Computed values

We ran DFT (r2SCAN) on Y2CoNiSn4 (Pm) and found that its N(E_F) including spin-orbit coupling is 0.29 per eV per atom.